First-principles data

Task: estimate the PBE0-D3(BJ)//ωB97X-D3(BJ) result for the gas-phase dissociation HfCl(OEt) → Hf(OEt) + Cl (remark: not checked against measurements; the spin-orbit correction may lower a closed shell slightly too much).
Answer: bond strength (BDE, 0 K) 5.14 eV

Task: estimate the r2SCAN-D4//ωB97X-D3(BJ) result for cleavage of the ReO2–Br bond in gas-phase ReO2Br (remark: not checked against measurements).
Answer: bond strength (BDE, 0 K) 4.21 eV